Simulation summary

Formula	Case	Theory	Remark	Energy change on desorption of the etch product [eV]
α-AlF3(11-20) surface	reaction Al(py)2* + 3 F* → Al vacancy + AlF3(py)2(g) (py = pyridine) at a top Al atom (originally bonded to 5 F), simulation cell with a 1.39 nm² cross-section parallel to the surface	HSE06-D3(BJ)//r²SCAN+rVV10	not checked against measurements; a state may be metastable	4.65